| crystal | space group | theory | result | measured |
|---|---|---|---|---|
| YbYAl6(BO3)8 | R32 | r2SCAN shifted to the HSE06 gap | static refractive index n(0) 1.66; ε_∞ 2.74; index of refraction at 589 nm 1.67; birefringence Δn at long wavelengths 0.063; birefringence at 589 nm 0.068; Abbe number 71 | - |
| S | No. 154 | r2SCAN+rVV10 shifted to the HSE06 gap | static refractive index n(0) 2.35; ε_∞ 5.54; index of refraction at 589 nm 2.50; birefringence Δn at long wavelengths 0.660; birefringence at 589 nm 0.793; Abbe number 12 | S (sulphur, Fddd): size of the birefringence = 0.287 (at 589 nm, gamma minus alpha); S (α, orthorhombic, Fddd): refractive index = 2.0377 (at 589 nm, orthorhombic) |
| CsAsH2 | No. 59 | r2SCAN+rVV10 shifted to the HSE06 gap | static refractive index n(0) 1.82; ε_∞ 3.32; index of refraction at 589 nm 1.92; birefringence Δn at long wavelengths 0.099; birefringence at 589 nm 0.181; lowest photon energy with direct absorption coefficient α_dir ≥ 1 μm⁻¹ 2.58 eV | - |
| C6H6BBrO2 | P-1 | r2SCAN+rVV10 shifted to the HSE06 gap | static refractive index n(0) 1.77; ε_∞ 3.14; index of refraction at 589 nm 1.82; birefringence Δn at long wavelengths 0.396; birefringence at 589 nm 0.441; Abbe number 24 | - |